Simulation summary

Compound; Symmetry; Functional; θ_D from elastic constants [K]
orthorhombic InGa2Al3Sb6; Pmm2; PET-OMAD-S (machine-learned potential); 245.9
orthorhombic ordered Sr0.25Ca0.75S; Cmmm; DFT (PBEsol); 420.0
orthorhombic Sr3Ga2SnSi; Imm2; DFT (PBEsol); 278.6
orthorhombic Pt2Pd2Zn; Immm; DFT (PBEsol); 276.8